First-principles data

hafnium zirconium sulfide (HfZr3S8), two-dimensional (2D) nanosheet by DFT (PBEsol) => conduction band minimum below the vacuum level 5.35 eV
W4Mo4Cr (Fmmm), (010) surface, 14.0 Å film by DFT (PBEsol) => theoretical E_gap 0.00 eV